DFT results

aluminum nitride, defect pair of O at the N position and O at the N position, charge +1, spin 1/2, about Cs symmetry, nucleus: N with 4 Al at 1.88 to 1.89 Å, 1.88 Å from the atom with the most spin / PBEsol on HSE06 geometries (remark: this charge is never the stable one) / isotropic ¹⁴N hyperfine coupling a 28.1 MHz / axial ¹⁴N hyperfine coupling b (A∥ = a + 2b) 1.68 MHz / quadrupole coupling eQVzz/h of ¹⁴N -0.40 MHz / net spin on the atom (in its Voronoi cell) 0.047 electrons
wurtzite GaN (space group P63mc), Ca on Ga's site next to Sc on Ga's site, charge +1, spin 1, about Cs symmetry, nucleus: N with 4 Ga at 1.93 to 1.96 Å, 2.89 Å from the atom with the most spin, mean of 2 alike / PBEsol on HSE06 geometries / isotropic ¹⁴N hyperfine coupling a 0.84 MHz / axial ¹⁴N hyperfine coupling b (A∥ = a + 2b) 1.32 MHz / quadrupole coupling eQVzz/h of ¹⁴N 0.31 MHz / net spin on the atom (in its Voronoi cell) 0.059 electrons